Calculated properties

[r2SCAN-D4//ωB97X-D3(BJ)] gas-phase WO2Cl2 + CH3C(O)OH ⟶ WO2(CH3C(O)O)Cl + HCl (remark: the same calculation in ωB97M-V missed its lab check on transition metals' reaction enthalpies): ΔH of reaction at 298 K = -0.6 kJ/mol
[ωB97M-V/SMD//B3LYP-D4] first TS for cleaving the Si-N bond of a Si(NHSiH3)(OH)2-NHSiH3 silicon nitride cluster with HF in the presence of H3PO4, in aqueous solution, 3 further explicit waters, etchant at 1 mol/L, its parts already together, associative path; at this point: Si-F forms and H transfer: Si-N Wiberg bond order (bond to the leaving group) = 0.54, q_IAO(central Si) = 1.84 e, leaving-nitrogen IAO charge = -0.96 e, Wiberg bond index of the forming Si–F bond = 0.13